Calculated properties

(110) surface of molybdenum with a 2×1 superstructure of oxygen in threefold hollows at half-monolayer coverage, Al atom (bonded to 3 C, and to O of the surface) of intact adsorbed AlMe3, areal coverage of 0.89 per square nanometer; RPBE ΔSCF on r²SCAN+rVV10 geometries (remark: not checked against measurements; at best metastable, as a reacted form is lower); core-level Al 2p3/2 binding-energy shift (relative to Al bonded to 3 C in gaseous AlMe3, after adding the adsorbate-free surface's work function): -1.50 eV
4H-SiC in P63mc, Hf on Si's site, 4H polytype, quasi-cubic (k) Si site, neutral, 1e20 defects/cm³; PBEsol (partly with r²SCAN force constants) + T-matrix and Boltzmann transport (remark: the same calculation in r2SCAN missed its lab check; from a small supercell, whose images affect the defect strongly); lattice thermal conductivity perpendicular to the c axis at 300 K: 133 W/(m·K); κ_L ∥ c at 300 K: 116 W/(m·K)